First-principles data

- cubic MnNi$_{6}$AlH$_{2}$ [Fm$\bar{3}$m]: DFT (r2SCAN) total magnetic moment per atom 0.5 μB/atom
- orthorhombic CrWN$_{2}$ [Amm2]: DFT (r2SCAN) theoretical density 10.77 g/cc, energy relative to competing phases 40 meV atom⁻¹, E$_{coh}$ 5.88 eV per atom, Fermi-level density of states 0.02 per eV per atom
- monoclinic K$_{2}$CrF$_{4}$ [P2$_{1}$/c]: r2SCAN+U+rVV10 (remark: the magnetic order is undecided) maximum on-site magnetic moment 3.05 μB, μ_0M_s 0.41 T, energy gain of the FM state over the most stable alternative spin configuration 0.0 meV per magnetic atom
- orthorhombic Rb$_{2}$RuO$_{4}$ [Pnma]: DFT (r2SCAN) theoretical density 4.01 g/cc, energy relative to competing phases -61 meV atom⁻¹, E$_{coh}$ 4.21 eV per atom
- Ba2CuO2Cl [R-3m]: DFT (PBE) theoretical density 4.40 g/cc, E$_{coh}$ 4.65 eV per atom
- monoclinic CrTi$_{2}$Te$_{4}$ [C2/m]: DFT (PBE) theoretical density 6.46 g/cc, energy relative to competing phases 56 meV atom⁻¹, E$_{coh}$ 4.02 eV per atom, Fermi-level density of states 0.70 per eV per atom
- cubic LiScPtCd [F$\bar{4}$3m]: DFT (r2SCAN) formation enthalpy -0.7 eV per atom
- cubic KCaF$_{3}$: G0W0@r2SCAN minimum direct G0W0 band gap (r2SCAN starting point) 10.97 eV, difference between the direct and fundamental band gaps (G0W0 from r2SCAN) 0.17 eV [measured: KCaF3 (Pnma): band gap = 10.86 eV]